r2SCAN+rVV10 gives triclinic NaAuI6 (P-1, no. 2) a mean Bader charge (Na) of 0.87 e, a mean Bader charge (Au) of 0.12 e and a mean Bader charge (I) of -0.16 e.

r2SCAN+U predicts that MgTi2VO6 (R3) has a mean Bader charge (Mg) of 1.76 e, a mean Bader charge (Ti) of 2.33 e, a mean Bader charge (V) of 1.66 e and a mean Bader charge (O) of -1.35 e.